DFT results

Formula	Space group	Functional	Formation energy [eV atom⁻¹]
Bi₃₁RuO₄₈	R3, no. 146	DFT-r2SCAN	-1.2